According to DFT-HSE06, K_In in zinc blende InSb has a nearest-neighbour distance dNN of K (neighbour: Sb), charge 0 of 3.18 Å and a displacement of K from the lattice site in charge state 0 of 1.60 Å.